Crystal, Symmetry, Method, Elastic shear modulus [GPa], Tensile modulus [GPa]
YCrB4 (yttrium chromium boride), Pbam, DFT (PBEsol), 217, 491